Calculated properties

| formula | space group | case | functional | volume [A^3/atom] |
|---|---|---|---|---|
| WCu | R-3m, No. 166 | -0.75% biaxial strain parallel to (0001) | PBEsol | 14 |